First-principles data

Within r2SCAN+rVV10, As25Te15Se60 glass (remark: a learned potential made the glass) is found to have a mass density (ρ) of 4.67 g cm⁻³. (Bi2O3)0.282(TeO2)0.718 glass was studied in r2SCAN+rVV10 (remark: a learned potential made the glass), where its isochoric specific heat capacity from harmonic phonons at 500 K equals 0.331 J/(g K) and its isochoric specific heat capacity from harmonic phonons at 600 K equals 0.339 J/(g K).